Calculated properties

Sn2SiGe3N8 in Cm, #8 was studied in GLLB-SC (remark: doubtful), where its hole effective mass (harmonic mean over directions) equals 0.934 mₑ.
Within DFT (PBE), ZnMgCd2Te4 in Fmm2, #42 is found to have an energy relative to the ordered I-4 structure of 0.998 meV atom⁻¹.